{"compound": "CrCo2Ge", "space_group": "Fm-3m", "method": "MS2", "magnetization M [μB/atom]": 1.0}
{"compound": "URu2Si2", "space_group": "I4/mmm", "method": "HISS", "remark": "not the ground state", "magnetization M [μB/atom]": 0.0}
{"compound": "Ta2VSnSe8", "space_group": "P3m1", "system": "-2% uniaxial strain along [11-20]", "method": "r²SCAN+rVV10", "magnetization M [μB/atom]": 0.1}
{"compound": "VS2", "space_group": "P-3m1", "system": "on the lattice of SeS2", "method": "sX-LDA", "magnetization M [μB/atom]": 0.3}
{"compound": "Fe2Co", "space_group": "P-3m1", "system": "-2.4% biaxial strain in the (0001) plane", "method": "TM", "magnetization M [μB/atom]": 2.3}
{"compound": "VMnFeMg", "space_group": "F-43m", "method": "PBEsol+SOC", "remark": "doubtful", "magnetization M [μB/atom]": 0.5}
{"compound": "TiGaF6", "space_group": "R-3", "method": "DFT (LDA)", "magnetization M [μB/atom]": 0.1}
{"compound": "Rb2PuO2Cl4", "space_group": "C2/m", "system": "+2.4% biaxial strain in the (001) plane", "method": "r²SCANh", "magnetization M [μB/atom]": 0.2}
{"compound": "ScInGaTiO6", "space_group": "R3", "method": "r²SCAN+rVV10", "magnetization M [μB/atom]": 0.1}
{"compound": "MnRu2Sb", "space_group": "Fm-3m", "method": "DFT-r2SCAN", "magnetization M [μB/atom]": 1.0}
{"compound": "FeGaI6", "space_group": "Cm", "method": "DFT-r2SCAN", "magnetization M [μB/atom]": 0.6}
{"compound": "PdCo2PtSn2", "space_group": "P3m1", "method": "HLE17", "magnetization M [μB/atom]": 0.5}